Computed values

Formula	Symmetry	System	Theory	Harmonic average of the effective mass of holes over crystal directions [m₀]
LiBeP	P4/nmm	+1.5% uniaxial strain along [001], other dimensions held	mBJ	0.411